[r2SCAN+rVV10] a shorted capacitor of tetragonal (P4mm) PbTiO3 (001) between O-ended IrO2(110) electrodes, 11 cation planes thick, ending in PbO, rutile IrO2 strained to fit the film, single domain, at the interface that the polarization points away from (remark: not checked against measurements; an electrode reconstructed; an interface reacted): distance along the interface normal from the film's last cations to the 1st electrode layer = 1.82 Å, interface-plane rumpling on the electrode side = 0.82 Å, net Bader charge on the half of the electrode adjacent to the interface = 0.03 e/nm², Bader atomic charge averaged over the film's outermost O atoms = -1.02 e, maximum height of the film's O atoms above its outermost cation plane = 1.96 Å
[r2SCAN+rVV10] a shorted capacitor of polar (Pca21) Hf0.5Zr0.5O2 (001) between Nb(001) electrodes, 8 cation planes thick, ordered alloy, bcc Nb strained to fit the film, abrupt single-domain model, polarization counted from cubic fluorite, at the interface that the polarization points toward (remark: not checked against measurements): distance along the interface normal from the film's last cations to the 1st electrode layer = 2.36 Å, interface-plane rumpling on the electrode side = 0.14 Å, net Bader charge on the half of the electrode adjacent to the interface = 2.23 e/nm², Bader atomic charge averaged over the film's outermost O atoms = -1.35 e, maximum height of the film's O atoms above its outermost cation plane = 0.91 Å
[r2SCAN+rVV10] ferroelectric Pca2_1 HfO2(111) film sandwiched between Ru(0001) electrodes under short-circuit conditions, 6 cation planes thick, hcp Ru strained to fit the film, abrupt single-domain model, polarization counted from cubic fluorite, with 1 O removed for each outermost cation at its top interface, polarized toward the top interface, at the interface that the polarization points toward (remark: not checked against measurements): distance along the interface normal from the film's last cations to the 1st electrode layer = 2.28 Å, interface-plane rumpling on the electrode side = 0.26 Å, net Bader charge on the half of the electrode adjacent to the interface = -6.71 e/nm²
[r2SCAN+rVV10] ferroelectric t-KNbO3(001) (P4mm) between (001)-oriented vanadium plates with no voltage across them, 16 cation planes thick, ending in NbO2 below and KO above, bcc V strained to fit the film, abrupt single-domain model, polarized away from the top interface, at the interface that the polarization points away from (remark: not checked against measurements; the electrode is strained by up to 5.8%): distance along the interface normal from the film's last cations to the 1st electrode layer = 2.48 Å, interface-plane rumpling on the electrode side = 0.56 Å, net Bader charge on the half of the electrode adjacent to the interface = 3.13 e/nm², Bader atomic charge averaged over the film's outermost O atoms = -1.20 e, maximum height of the film's O atoms above its outermost cation plane = 0.45 Å
[r2SCAN+rVV10] a shorted capacitor of tetragonal (P4mm) BaTiO3 (001) on SrO-ended SrRuO3(001) and under Ag(001), 17 cation planes thick, ending in TiO2, cubic perovskite SrRuO3 and fcc Ag strained to fit the film, abrupt single-domain model, polarized away from the top interface, at the interface that the polarization points away from (remark: not checked against measurements): distance along the interface normal from the film's last cations to the 1st electrode layer = 2.51 Å, interface-plane rumpling on the electrode side = 0.00 Å, net Bader charge on the half of the electrode adjacent to the interface = 1.30 e/nm², Bader atomic charge averaged over the film's outermost O atoms = -1.23 e, maximum height of the film's O atoms above its outermost cation plane = 0.17 Å
[r2SCAN+rVV10] short-circuited RuO2(100)/Hf0.5Zr0.5O2(001)/RuO2(100) capacitor with O-terminated electrodes and monoclinic P21/c Hf0.5Zr0.5O2, 8 cation planes thick, ordered alloy, clamped to the polar phase's lattice, twofold axis a along the polar phase's long axis, rutile RuO2 strained to fit the film, abrupt single-domain model, at the wider of its two interfaces (remark: not checked against measurements; the film reconstructed here): distance along the interface normal from the film's last cations to the 1st electrode layer = 1.82 Å, interface-plane rumpling on the electrode side = 0.62 Å, net Bader charge on the half of the electrode adjacent to the interface = -1.31 e/nm², Bader atomic charge averaged over the film's outermost O atoms = -1.15 e, maximum height of the film's O atoms above its outermost cation plane = 1.25 Å
[r2SCAN+rVV10] a shorted capacitor of wurtzite Al0.67Sc0.33N (0001) between W(110) electrodes, 8 cation planes thick, ordered alloy with zigzag chains of the rarer cation, bcc W strained to fit the film, abrupt single-domain model, with 2/3 N added for each outermost cation at its top interface, polarized toward the top interface, at the interface that the polarization points away from (remark: not checked against measurements): distance along the interface normal from the film's last cations to the 1st electrode layer = 2.58 Å, interface-plane rumpling on the electrode side = 0.27 Å, net Bader charge on the half of the electrode adjacent to the interface = 3.41 e/nm², Bader atomic charge averaged over the film's outermost N atoms = -2.00 e, maximum height of the film's N atoms above its outermost cation plane = 0.92 Å
[r2SCAN+rVV10] (0001)-oriented wurtzite ZnO between short-circuited carbon-terminated TiC(111) electrodes, 8 cation planes thick, rock-salt TiC strained to fit the film, abrupt single-domain model, at the interface that the polarization points away from (remark: not checked against measurements; the electrode is strained by up to 5.7%; an electrode reconstructed): distance along the interface normal from the film's last cations to the 1st electrode layer = 3.43 Å, interface-plane rumpling on the electrode side = 0.00 Å, net Bader charge on the half of the electrode adjacent to the interface = 3.84 e/nm², Bader atomic charge averaged over the film's outermost O atoms = -1.31 e, maximum height of the film's O atoms above its outermost cation plane = 0.72 Å
[r2SCAN+rVV10] shorted MIM capacitor with a wurtzite Al0.67Sc0.33N(0001) dielectric and Mo(110) electrodes, 8 cation planes thick, ordered alloy with zigzag chains of the rarer cation, bcc Mo strained to fit the film, single domain, with Y in place of all the outermost cations at its top interface, polarized away from the top interface, at the interface that the polarization points toward (remark: not checked against measurements): distance along the interface normal from the film's last cations to the 1st electrode layer = 2.59 Å, interface-plane rumpling on the electrode side = 0.42 Å, net Bader charge on the half of the electrode adjacent to the interface = -3.33 e/nm², Bader atomic charge averaged over the film's outermost N atoms = -2.22 e, maximum height of the film's N atoms above its outermost cation plane = -0.37 Å
[r2SCAN+rVV10] ferroelectric Pca2_1 Hf0.5Zr0.5O2(001) film sandwiched between Mo(110) electrodes under short-circuit conditions, 8 cation planes thick, ordered alloy, bcc Mo strained to fit the film, abrupt single-domain model, polarization counted from cubic fluorite, with Sc in place of all the outermost cations and 1/2 O removed for each outermost cation at its top interface, polarized away from the top interface, at the interface that the polarization points away from (remark: not checked against measurements): distance along the interface normal from the film's last cations to the 1st electrode layer = 3.03 Å, interface-plane rumpling on the electrode side = 0.23 Å, net Bader charge on the half of the electrode adjacent to the interface = 1.41 e/nm², Bader atomic charge averaged over the film's outermost O atoms = -1.21 e, maximum height of the film's O atoms above its outermost cation plane = 1.84 Å
[r2SCAN+rVV10] (001)-oriented ferroelectric Hf0.5Zr0.5O2 film (Pca2_1) sandwiched between short-circuited TaC(001) electrodes, 8 cation planes thick, ordered alloy, rock-salt TaC strained to fit the film, abrupt single-domain model, polarization counted from cubic fluorite, at the interface that the polarization points toward (remark: not checked against measurements; the electrode is strained by up to 5.3%): distance along the interface normal from the film's last cations to the 1st electrode layer = 2.53 Å, interface-plane rumpling on the electrode side = 0.23 Å, net Bader charge on the half of the electrode adjacent to the interface = -0.39 e/nm², Bader atomic charge averaged over the film's outermost O atoms = -1.34 e, maximum height of the film's O atoms above its outermost cation plane = 0.54 Å
[r2SCAN+rVV10] short-circuited bottom SrRuO3(001) (SrO-terminated) / tetragonal P4mm PbTiO3(001) / top SrVO3(001) (SrO-terminated) capacitor, 17 cation planes thick, ending in TiO2, cubic perovskite SrRuO3 and cubic perovskite SrVO3 strained to fit the film, abrupt single-domain model, polarized away from the top interface, reached by spontaneous reversal from the opposite polarity, at the interface that the polarization points toward (remark: not checked against measurements; the film reconstructed here): distance along the interface normal from the film's last cations to the 1st electrode layer = 1.94 Å, interface-plane rumpling on the electrode side = 0.26 Å, net Bader charge on the half of the electrode adjacent to the interface = -0.19 e/nm², Bader atomic charge averaged over the film's outermost O atoms = -1.29 e, maximum height of the film's O atoms above its outermost cation plane = -0.18 Å
[r2SCAN+rVV10] a shorted capacitor of tetragonal (P4mm) PbZr0.5Ti0.5O3 (001) between TiN(001) electrodes, 17 cation planes thick, ending in PbO, ordered alloy, rock-salt TiN strained to fit the film, abrupt single-domain model, at the interface that the polarization points away from (remark: not checked against measurements; the electrode is strained by up to 5.5%): distance along the interface normal from the film's last cations to the 1st electrode layer = 2.84 Å, interface-plane rumpling on the electrode side = 0.80 Å, net Bader charge on the half of the electrode adjacent to the interface = 2.95 e/nm², Bader atomic charge averaged over the film's outermost O atoms = -1.22 e, maximum height of the film's O atoms above its outermost cation plane = 0.61 Å